tetragonal InAg in No. 99, P4mm starting geometry by MACE-MPA-0 (machine-learned potential) (remark: doubtful: it relaxed to a cell whose proportions differ from the given one's by over 8%) -> formation energy 0.01 eV per atom
rhombohedral Al$_4$Ni$_2$RhRu in No. 166 by r2SCAN (remark: doubtful: it includes the strain energy of another functional's geometry) -> formation energy -0.80 eV per atom